Computed values

LDA predicts that CdZn4O5 in Immm (+1.5% uniaxial strain along [010]) has an E_strain of 1.376 meV per atom and a uniaxial tensile stress (negative in compression) of 2.870 GPa.
PET-OMAD-S (machine-learned potential) gives Hf3Zr3PdSb2 in P-62m (+1.5% biaxial strain in the (0001) plane) an E_strain of 5.015 meV per atom and a direction-averaged in-plane stress σip (positive for tension) of 2.499 GPa.
PET-MAD-S 1.6 (machine-learned potential) predicts that Cu4Zn2SiGeSe6Te2 in Pm (+5.4% shear strain between [010] and [100]) has an E_strain of 6.533 meV per atom and a tangential stress of 1.708 GPa.
r2SCAN predicts that Hf2NiCu3AlGa in P3m1 (+2.25% biaxial strain in the (0001) plane, other dimensions held) (remark: doubtful) has an E_strain of 15.78 meV per atom.